PBEsol run on single rhodium adatom on rhodium (111) with a quarter-monolayer sulfur coverage (remark: not checked against measurements; the search for paths was incomplete; the added element's arrangement is assumed) finished: activation energy for adatom hopping along the easiest direction = 0.592 eV
r2SCAN+rVV10 run on single Cr adatom on uncoated TaC(100) (remark: this method missed its lab check on barriers) finished: activation energy for adatom hopping along the easiest direction = 0.299 eV
r2SCAN+rVV10 run on a single Co adatom on Ta(100) (remark: this method missed its lab check on barriers) finished: activation energy for adatom hopping along the easiest direction = 1.206 eV
PBEsol run on lone tungsten adatom on a pseudomorphic Ru monolayer film on Cu(111) (remark: not checked against measurements; the adatom is metastable, as it's lower once it enters or rearranges the surface; it may sink or react before it hops; the adatom is partly embedded, or the surface buckles under it; the added element's arrangement is assumed) finished: activation energy for adatom hopping along the easiest direction = 0.592 eV
RPBE run on single Cl adatom on the Ag(110) surface (remark: the same calculation in r2SCAN+rVV10 missed its lab check on barriers) finished: activation energy for adatom hopping along the easiest direction = 0.142 eV, ΔE_hop, second easiest direction = 0.142 eV
RPBE run on isolated Ta_ad on Co(0001) (biaxial tension, ε = 3%) (remark: not checked against measurements) finished: activation energy for adatom hopping along the easiest direction = 0.304 eV
rev-vdW-DF2 run on single Nb adatom on uncoated ZrN(100) (remark: the same calculation in r2SCAN+rVV10 missed its lab check on barriers; the program warned about an electronic state) finished: activation energy for adatom hopping along the easiest direction = 1.068 eV
PBEsol run on lone cobalt adatom on a pseudomorphic Cu monolayer film on Ir(111) (remark: not checked against measurements; the added element's arrangement is assumed) finished: activation energy for adatom hopping along the easiest direction = 0.110 eV
PBEsol run on single Rh atom adsorbed on monolayer 1T-HfS2 (remark: the same calculation in r2SCAN+rVV10 missed its lab check on barriers) finished: activation energy for adatom hopping along the easiest direction = 0.945 eV
rev-vdW-DF2 run on single bismuth adatom on the bare NiSi(010) surface indexed in the Pnma setting with b as the smallest lattice parameter (remark: the same calculation in r2SCAN+rVV10 missed its lab check on barriers; probably depends on the cell's size; the thin slab distorts; the surface is metastable, as it has a lower form) finished: activation energy for adatom hopping along the easiest direction = 0.444 eV
PBEsol run on single Mo adatom on the Al_0.75In_0.25 top layer of Al(111) (remark: not checked against measurements; a lower route may have been missed; a lower site may have been missed; the adatom is metastable, as it's lower once it enters or rearranges the surface; functionals disagree on its spin; the added element's arrangement is assumed) finished: activation energy for adatom hopping along the easiest direction = 0.687 eV
RPBE run on a single Pt adatom on Ru(0001) under 3% of biaxial compression (remark: not checked against measurements) finished: activation energy for adatom hopping along the easiest direction = 0.186 eV
r2SCAN+rVV10 run on single Al adatom on one-layer WS2 (remark: this method missed its lab check on barriers) finished: activation energy for adatom hopping along the easiest direction = 0.163 eV